{"formula": "potassium calcium bromide", "sg": "No. 63", "xc": "DFT-HSE06", "theoretical minimum direct band gap [eV]": 5.79, "theoretical energy gap including spin-orbit interaction [eV]": 5.66, "theoretical Eg^dir (with SOC) [eV]": 5.66}
{"formula": "C18H20CdN6O8", "sg": "No. 2", "xc": "DFT-HSE06", "theoretical minimum direct band gap [eV]": 4.07, "theoretical energy gap including spin-orbit interaction [eV]": 4.03}
{"formula": "YbMgSn", "sg": "No. 189", "xc": "DFT-HSE06", "theoretical minimum direct band gap [eV]": 0.13, "theoretical energy gap including spin-orbit interaction [eV]": 0.00}
{"formula": "Ba3Cr(BO3)3", "sg": "No. 148", "xc": "DFT-HSE06", "theoretical minimum direct band gap [eV]": 4.73}
{"formula": "Ce4O4I3Cl", "sg": "P4mm", "xc": "DFT-HSE06", "theoretical minimum direct band gap [eV]": 2.88}
{"formula": "BaSnTe2", "sg": "No. 123", "xc": "DFT-HSE06", "theoretical minimum direct band gap [eV]": 0.97, "theoretical energy gap including spin-orbit interaction [eV]": 0.74, "theoretical Eg^dir (with SOC) [eV]": 0.74}
{"formula": "potassium tetrafluoroferrate(III)", "sg": "No. 62", "xc": "DFT-HSE06", "theoretical minimum direct band gap [eV]": 4.93}
{"formula": "BaSr2O3", "sg": "No. 71", "xc": "DFT-HSE06", "theoretical minimum direct band gap [eV]": 3.96, "theoretical energy gap including spin-orbit interaction [eV]": 3.90}